First-principles data

| Crystal | System | Functional | Remark | Result |
|---|---|---|---|---|
| BAs:Mg (F-43m, [Mg] = 1.1×10²¹ cm⁻³, 3.12% of the B sublattice) | periodic array of neutral dopants, at the undoped r2SCAN lattice, no spin-orbit coupling | LAK on r²SCAN geometries | not checked against measurements | unfolded spectral weight at the Fermi level 61 %; Mg character of the band at the Fermi surface 3.1 %; band weight on replaced host atom (undoped, at FS) 1.4 % |
| ZnSe:Cu (F-43m, [Cu] = 1.4×10²¹ cm⁻³, 6.25% of the Zn sublattice) | periodic array of neutral dopants, at the undoped r2SCAN lattice, no spin-orbit coupling | DFT (r2SCAN) | not checked against measurements; the band is ill-defined at some k-points | unfolded spectral weight at the Fermi level 56 %; Cu character of the band at the Fermi surface 33 %; band weight on replaced host atom (undoped, at FS) 1.4 % |
| Zn2SnO4 (P4122), with 25% of Sn replaced by Ta (3.1 × 10^21 cm^-3) | periodic array of neutral dopants, at the undoped r2SCAN lattice, no spin-orbit coupling | DFT (r2SCAN) | not checked against measurements | unfolded spectral weight at the Fermi level 61 %; Ta character of the band at the Fermi surface 19 %; band weight on replaced host atom (undoped, at FS) 5.5 % |
| CdTe (F-43m) with Sb on 6.25% of the Te sites (9.0×10²⁰ cm⁻³) | periodic array of neutral dopants, at the undoped r2SCAN+rVV10 lattice, no spin-orbit coupling | TASK on r²SCAN geometries | not checked against measurements | unfolded spectral weight at the Fermi level 61 %; Sb character of the band at the Fermi surface 23 %; band weight on replaced host atom (undoped, at FS) 5.2 % |
| InSb (F-43m) with Sn on 6.25% of the In sites (9.0×10²⁰ cm⁻³) | periodic array of neutral dopants, at the undoped r2SCAN+rVV10 lattice, no spin-orbit coupling | LAK on r²SCAN geometries | not checked against measurements | unfolded spectral weight at the Fermi level 66 %; Sn character of the band at the Fermi surface 12 %; band weight on replaced host atom (undoped, at FS) 3.2 % |